Ti4AlN3 (P63/mmc); DFT (PBE); cell length a 2.995 angstrom; c 23.47 angstrom; D_calc 4.745 g/cc; mean nearest-neighbour (NN) spacing 2.186 angstrom; vs measured: a = 2.988, c = 23.372 Å (413 MAX phase), density = 4.76 g/cm³
FeNi (P4/mmm), at the lattice parameters of FePt; DFT (PBEsol); mean nearest-neighbour (NN) spacing 2.657 angstrom; average of the 12 shortest interatomic distances from the Ni site 2.666 angstrom
CuInC2O6 (R-3), +2.25% biaxial strain in the (0001) plane; DFT (PBE); theoretical energy band gap 0.2 eV
yttrium orthoaluminate (R-3c); GW (G0W0@PBEsol); theoretical min. direct gap 7.281 eV
ReSe4W (P21/m); PBE+D3(BJ); D_calc 9.395 g/cc; mean nearest-neighbour (NN) spacing 2.521 angstrom; cell length a 5.893 angstrom; b-axis length 3.275 angstrom; c 12.63 angstrom; conventional unit-cell parameter β 95.85 degrees
HFeO2 (C2/c); r²SCAN+rVV10; largest on-site spin moment 3.992 μB; vs measured: HFeO2 (α (goethite), Pnma): ordered moment = 4 μB (for Fe)
NaLiCrO4 (Cmcm), +2.25% shear strain between [001] and [100]; DFT (PBEsol); orientationally averaged effective hole mass (harmonic average) 2.893 m_e; energy difference ΔE with respect to the unstrained lattice 0.553 meV/atom; τ_shear 0.621 GPa
Ge3Si (R3m); B3LYP; theoretical min. direct gap 1.427 eV
CoNiSi4 (P4/mmm); PET-OMAD-S (machine-learned potential); average volume per atom 13 Å3/atom
AsB2N (P3m1); DFT (PBEsol); lowest Γ-point phonon frequency excluding acoustic modes (imaginary reported as negative) 173.5 cm^-1
Ge4Ni2PdPt (Pm), (001) in-plane biaxial strain of -1%; SevenNet-l3i5 (machine-learned potential); average volume per atom 15 Å3/atom
Al2B2GaN5 (Cm), -2% [001] uniaxial strain; DFT (PBEsol); d_max from N to its first coordination shell 1.902 angstrom; ⟨ε_⊥⟩ 0.634 %
FeLi2O3 (Cmc21); PBEsol0; largest on-site spin moment 3.300 μB
V3WO8 (P2/m); DFT (PBE); magnetic moment 0.3 μB/atom
BInN2 (R3m); MACE-MPA-0 (machine-learned potential); average volume per atom 11 Å3/atom
O8TaTi3 (Cmmm); PET-OMat-S (machine-learned potential); G_VRH 102.1 GPa; modulus of elasticity (Hill average) 264.2 GPa